Task: estimate the r²SCAN result for LaAgO3 (space group Pm-3m) (at 5 GPa).
Answer: density of electronic states g(E) within roughly 0.2 eV on either side of the Fermi level 0.164 states/eV per atom